* Pt2S2SeTe (Cm), Bi substituting for Pt (next to 1 S, 2 Se and 3 Te), 1 in 12: hybrid DFT (HSE06) (remark: doubtful: it includes the strain energy of another functional's geometry) energy of substitution 1.91 eV
* HfRh4Zn2Si (P4/mmm), Ge substituting for Si, 1 in 4: PET-OMat-S (machine-learned potential) energy of substitution 0.61 eV
* Pd5Ag2Te (I4mm), I substituting for Te, 1 in 4: hybrid DFT (HSE06) (remark: doubtful: it includes the strain energy of another functional's geometry) energy of substitution 1.73 eV
* SrTeO3 (strontium tellurite) (P2_1/c, no. 14), sulfur on the oxygen site (SO) (site 3 of 3), 1 in 24: BEEF-vdW (remark: doubtful: it includes the strain energy of another functional's geometry) energy of substitution 2.32 eV
* MgNi2Sb (Fm-3m, no. 225), manganese on the nickel site (MnNi), 1 in 16: DFT (r2SCAN) energy of substitution 0.54 eV
* GeBi4Te7 (P-3m1), Sc substituting for Bi (site 2 of 2), 1 in 12: MS0 (remark: doubtful: it includes the strain energy of another functional's geometry) energy of substitution -2.68 eV
* Ta2NbSi2 (P4/mbm, no. 127), tungsten on the niobium site (WNb), 1 in 6: DFT (LDA) (remark: doubtful: it includes the strain energy of another functional's geometry) energy of substitution 0.80 eV
* AlTaC2 (P3m1, no. 156), gallium on the aluminum site (GaAl), 1 in 9: DFT (r2SCAN) energy of substitution 1.57 eV
* Y2I3 (C2/m, no. 12), titanium on the yttrium site (TiY) (9-fold site), 1 in 12: r2SCAN+D3(BJ)-ATM energy of substitution 1.55 eV
* AlB2-type manganese diboride, vanadium on the manganese site, 1 in 8: PET-OMat-S (machine-learned potential) energy of substitution -1.15 eV
* β1-Cu3Al (Fm-3m), Au substituting for Al, 1 in 8: DFT (r2SCAN) (remark: doubtful) energy of substitution 0.87 eV
* orthorhombic CaTiO3 (Pnma), Ce substituting for Ca, 1 in 8: hybrid DFT (HSE06) (remark: doubtful: it includes the strain energy of another functional's geometry) energy of substitution -1.34 eV
* SrPd4Ag (F-43m, no. 216), zirconium on the strontium site (ZrSr), 1 in 4: r2SCAN+SOC energy of substitution -0.31 eV
* zinc-blende gallium(III) phosphide, chromium on the gallium site (CrGa), 1 in 27: DFT (PBEsol) (remark: doubtful) energy of substitution 1.65 eV
* La3MnGaS7 (P6_3, no. 173), phosphorus on the sulfur site (PS) (site 1 of 3), 1 in 14: SevenNet-0 (machine-learned potential) (remark: not the ground state) energy of substitution 2.11 eV
* Pt2Si3 (P63/mmc), Na substituting for Si (6-fold site), 1 in 18: hybrid DFT (HSE06) energy of substitution 0.36 eV
* ZrPt6Sn (P4/mmm, no. 123), silicon on the tin site (SiSn), 1 in 4: DFT (r2SCAN) energy of substitution 0.46 eV
* ZrNbCN (P3m1, no. 156), lead on the zirconium site (PbZr) (site 3 of 3), 1 in 12: vdW-DF3-opt2 (remark: doubtful: it includes the strain energy of another functional's geometry) energy of substitution 6.71 eV
* Ru2Al3 (I4/mmm), Co substituting for Al (next to 6 Al and 8 Ru), 1 in 15: r2SCAN+rVV10 (remark: doubtful: it includes the strain energy of another functional's geometry) energy of substitution 1.98 eV
* Lu2Si2O7 (lutetium disilicate) (P2_1/m, no. 11), nitrogen on the oxygen site (NO) (site 5 of 5), 1 in 28: hybrid DFT (HSE06) energy of substitution 5.48 eV
* Ca2Al3Si4 (P2_1, no. 4), magnesium on the calcium site (MgCa) (site 1 of 2), 1 in 8: DFT (LDA) (remark: doubtful: it includes the strain energy of another functional's geometry) energy of substitution 1.51 eV
* Li2TaNbO6 (Pmm2, no. 25), fluorine on the oxygen site (FO) (next to 1 Nb), 1 in 18: DFT (PBEsol) energy of substitution -0.53 eV
* KNaTa2O6 (Fm-3m, no. 225), strontium on the potassium site (SrK), 1 in 4: AM05 (remark: doubtful: it includes the strain energy of another functional's geometry) energy of substitution -2.18 eV
* ordered Ga0.8Al0.2Sb (I-4m2, no. 119), germanium on the antimony site (GeSb) (site 1 of 3), 1 in 15: DFT (r2SCAN) energy of substitution 0.84 eV
* K2NiF4-type Ba2ZrO4, hydrogen on the oxygen site (HO) (next to 2 Zr), 1 in 20: DFT (r2SCAN) energy of substitution 5.99 eV
* Ir2AuZn4 (Cmmm, no. 65), aluminum on the zinc site (AlZn) (11-fold site), 1 in 16: PET-OMat-S (machine-learned potential) energy of substitution -0.98 eV
* As2Se3 (arsenic(III) selenide) (C2/m, no. 12), ruthenium on the arsenic site (RuAs) (6-fold site), 1 in 12: vdW-DF2 (remark: doubtful: it includes the strain energy of another functional's geometry) energy of substitution -0.16 eV
* chalcopyrite silver indium ditelluride, rhenium on the silver site (ReAg), 1 in 10: mBEEF (remark: doubtful: it includes the strain energy of another functional's geometry) energy of substitution 4.17 eV
* In5AlAs4Sb2 (P1, no. 1), tin on the antimony site (SnSb) (next to 1 Al and 3 In), 1 in 4: optPBE-vdW (remark: doubtful: it includes the strain energy of another functional's geometry) energy of substitution 0.74 eV
* Cs2NiBrCl5 (I4mm, no. 107), tellurium on the bromine site (TeBr), 1 in 4: SevenNet-0 (machine-learned potential) energy of substitution -3.07 eV
* LiNbO2 (P63/mmc), Br substituting for O, 1 in 16: r2SCAN+rVV10 energy of substitution 6.48 eV
* Pt5S2Se3Te5 (P3m1), Bi substituting for Te (site 4 of 5), 1 in 15: PET-OMat-S (machine-learned potential) (remark: doubtful: it includes the strain energy of another functional's geometry) energy of substitution 0.22 eV